Simulation summary

Task: estimate the MS-B86bl result for Y4As2PSb [Cmmm] (remark: doubtful: it includes the strain energy of another functional's geometry).
Answer: enthalpy of formation -1.53 eV per atom

Task: estimate the optB88-vdW result for Al4Ga2PN5 [C2, no. 5] (remark: doubtful: it includes the strain energy of another functional's geometry).
Answer: enthalpy of formation -0.77 eV per atom